Computed values

DFT (r2SCAN) predicts that H_i defect in amorphous In-Hf-Zn oxide, cation ratio In:Hf:Zn = 3:1:2 (average for O sites with 1 In, 1 Hf and 1 Zn nearest neighbors) (remark: a learned potential made the glass; not checked against measurements) has a ΔE vs the average O site for the +1 charge state of -0.24 eV.